First-principles data

InAl4BiSb4 [No. 8] was studied in DFT (PBEsol), where its formation energy per atom equals -0.06 eV/atom.